First-principles data

MgTlInZnF6 (F-43m) by DFT-HSE06 → theoretical band gap 3.91 eV